{"formula": "w-BN", "sg": "P63mc", "case": "(11-20) surface, 5.1 Å film", "xc": "DFT (PBE)", "remark": "doubtful: it includes the strain energy of another functional's geometry", "surface energy [J/m²]": 2.12}